orthorhombic PdAg₂ [Immm] (at 6 GPa) was studied in GGA-PBE, where its longest distance from Ag to its first shell of neighbours equals 2.857 Å and its change in volume equals -4.548 %.
Within SevenNet-l3i5 (machine-learned potential), orthorhombic Zr₂TaNb₂N₅ [Imm2] is found to have a volume of 11.5 Å³ per atom.
Within RPBE, Tl [P63/mmc] is found to have a resistivity times mean free path, ρλ (along c) of 9.591 10⁻¹⁶ Ω m².
Within r²SCAN, orthorhombic NbW₂RuO₈ [Cmmm] (remark: doubtful) is found to have a density of states within about 0.4 eV of the Fermi level of 0.322 states/eV per atom.
A nanosheet of Bi₂SeTe₂ was studied in GGA-PBE, where its calculated smallest direct gap equals 1.184 eV.
Within GGA-PBE, orthorhombic MnPtNi₂ [Pmm2] (+2% biaxial strain in the (001) plane) is found to have a density of states within about 0.2 eV of the Fermi level of 1.005 states/eV per atom, a mean Fermi velocity of 2.521 10⁵ m/s, a spin polarisation near the Fermi level of -28.04 % and a largest spin moment on one atom of 3.511 μB.
Within r²SCAN, tetragonal NiCuAl₂ [P4/mmm] (+3% uniaxial strain along [001]) is found to have a density of states within about 0.2 eV of the Fermi level of 0.218 states/eV per atom, a mean Fermi velocity of 9.436 10⁵ m/s and a uniaxial stress, positive in tension of 2.517 GPa.
rhombohedral VMoN₂ [R3̄m] was studied in GGA-PBE (remark: doubtful), where its elastic Debye temperature equals 570.7 K.